Simulation summary

HSE06 predicts that Nb₂SiS₁₀ [P2₁2₁2] has a computed band gap of 1.1 eV. r2SCAN gives ZnRuHfSc [P4mm] a mean Bader basin volume (Sc) of 11.1 Å³, a mean Bader basin volume (Hf) of 14.3 Å³, a mean Bader basin volume (Ru) of 23.7 Å³ and a mean Bader basin volume (Zn) of 20.9 Å³. r2SCAN gives La2Co4InGe3 [P-4m2] a mean Bader basin volume (La) of 21.3 Å³, a mean Bader basin volume (Co) of 15.3 Å³, a mean Bader basin volume (In) of 20.4 Å³ and a mean Bader basin volume (Ge) of 19.9 Å³. r²SCAN shifted to the HSE06 gap gives LiCu2AsSe4 [I-42m] a refractive index at 589 nm (across c) of 2.38 and a refractive index at 589 nm (along c) of 2.17. r2SCAN gives Rh₅Fe [Cmmm] a mean Bader charge (Fe) of 0.77 e and a mean Bader charge (Rh) of -0.15 e. r2SCAN gives In₉Zn₂Ba₃ [Immm] a volume of 28 Å³ per atom. r²SCAN+rVV10 shifted to the HSE06 gap predicts that H₂Br₄Se₂ [P1] has a computed onset above band gap of 0.03 eV, an onset of direct absorption at 10 per μm of 2.24 eV, a direct absorption at 589 nm of 0.00 per μm and an efficiency of an ideal solar cell 0.5 μm thick by direct absorption of 18.0 %. r²SCAN+rVV10 shifted to the HSE06 gap predicts that Sn2O3 [C2/m] has a refractive index at long wavelengths of 2.28, an electronic permittivity of 5.22, a refractive index at 589 nm of 2.55, a birefringence at long wavelengths of 0.469, a birefringence at 589 nm of 0.814 and an onset of direct absorption at 1 per μm of 2.62 eV. r2SCAN predicts that CuYCaSe₂S [Cmcm] has an elastic constant (C11) of 134 GPa, an elastic constant (C12) of 35.9 GPa, an elastic constant (C13) of 28.9 GPa, an elastic constant (C22) of 97.6 GPa, an elastic constant (C23) of 38.0 GPa and an elastic constant (C33) of 105 GPa. r2SCAN predicts that Co₄CaB [P6/mmm] has a volume of 13 Å³ per atom. r2SCAN predicts that MgIrAl [P-62m] has a mean Bader basin volume (Mg) of 5.7 Å³, a mean Bader basin volume (Ir) of 36.2 Å³ and a mean Bader basin volume (Al) of 6.8 Å³. r²SCAN+U+rVV10 predicts that FeNaBr₃ [Ama2] has a hole density of states mass of 10 m_e, an effective density of valence states at 300 K of 8e+20 per cm³ and a distance to the next valence band of its spin of 0.04 eV.